DFT results

Compound & Symmetry & System & Theory & Remark & Result \\
\hline
μ-Co7Mo6 & - & under biaxial strain of +1.6% in the (0001) plane & EAM (force field) & - & total energy per atom referenced to zero strain 7.873 meV/atom; average in-plane stress (σxx + σyy)/2 (tensile > 0) 5.659 GPa \\
Hf2CSi & R-3m, No. 166 & under biaxial strain of -1% in the (0001) plane & DFT-PBE & - & total energy per atom referenced to zero strain 2.516 meV/atom; average in-plane stress (σxx + σyy)/2 (tensile > 0) -2.567 GPa \\
Co4V3TiSi4 & Pm, No. 6 & +1.6% [100] uniaxial strain & PET-OMat-S (machine-learned potential) & - & total energy per atom referenced to zero strain 2.045 meV/atom; σ_uniaxial (tensile > 0) 3.362 GPa \\
PbGeSSe & Pm, No. 6 & under biaxial strain of +1.2% in the (001) plane & rev-vdW-DF2 & - & total energy per atom referenced to zero strain 1.893 meV/atom; average in-plane stress (σxx + σyy)/2 (tensile > 0) 1.066 GPa \\
Ga2InP3 & Imm2, No. 44 & under biaxial strain of +1% in the (001) plane & GFN1-xTB (tight binding) & - & total energy per atom referenced to zero strain 1.440 meV/atom; average in-plane stress (σxx + σyy)/2 (tensile > 0) 0.993 GPa \\
MoW2Si6 & C222, No. 21 & under biaxial strain of +1% in the (001) plane & PBE0 & doubtful: it includes the strain energy of another functional's geometry & total energy per atom referenced to zero strain 4.669 meV/atom \\
ordered Mg0.2Zn0.8O & I-4, No. 82 & biaxially strained by +2% in the (001) plane, cell otherwise fixed & MACE-MPA-0 (machine-learned potential) & - & total energy per atom referenced to zero strain 7.765 meV/atom; average in-plane stress (σxx + σyy)/2 (tensile > 0) 4.785 GPa \\
BiLiSeTe & Pmn2_1, No. 31 & +3% [001] uniaxial strain & DFT-PBEsol & - & total energy per atom referenced to zero strain 2.402 meV/atom; σ_uniaxial (tensile > 0) 0.959 GPa; hole effective mass (harmonic mean over directions) 0.730 mₑ \\
LiSbS2 & C2/c, No. 15 & biaxially strained by +1% in the (100) plane, cell otherwise fixed & DFT-PBEsol & - & total energy per atom referenced to zero strain 0.904 meV/atom; average in-plane stress (σxx + σyy)/2 (tensile > 0) 0.850 GPa \\
SiO2 & C2, No. 5 & under biaxial strain of -2% in the (001) plane & DFT (LDA) & - & total energy per atom referenced to zero strain 4.056 meV/atom; average in-plane stress (σxx + σyy)/2 (tensile > 0) -1.962 GPa \\
WTaTiSi6 & P2, No. 3 & -1.5% [001] uniaxial strain & PET-OMat-S (machine-learned potential) & - & total energy per atom referenced to zero strain 3.376 meV/atom; σ_uniaxial (tensile > 0) -5.223 GPa \\
ordered In0.5Ga0.5N & P-4m2, No. 115 & strained +1.8% in shear between [110] and [001] & PET-OMat-S (machine-learned potential) & - & total energy per atom referenced to zero strain 1.437 meV/atom; shear stress 1.858 GPa \\
MnFeNi & Imm2 & +2.4% biaxial strain in the (001) plane & MACE-MPA-0 (machine-learned potential) & - & total energy per atom referenced to zero strain 11.16 meV/atom; average in-plane stress (σxx + σyy)/2 (tensile > 0) 6.328 GPa \\
W4VSi10 & I4/mmm, No. 139 & under biaxial strain of -1% in the (100) plane & PET-OMAD-S (machine-learned potential) & - & total energy per atom referenced to zero strain 3.844 meV/atom; average in-plane stress (σxx + σyy)/2 (tensile > 0) -4.766 GPa \\
ordered Sn0.5Ge0.5O & P4/nmm, No. 129 & uniaxial strain ∥ [110]: +3%, transverse dimensions constant & rev-vdW-DF2 & - & total energy per atom referenced to zero strain 7.958 meV/atom; σ_uniaxial (tensile > 0) 5.452 GPa \\
ordered Zr0.25Ti0.75Si & Pm, No. 6 & -1% [010] uniaxial strain & MACE-MPA-0 (machine-learned potential) & - & total energy per atom referenced to zero strain 0.984 meV/atom; σ_uniaxial (tensile > 0) -2.010 GPa \\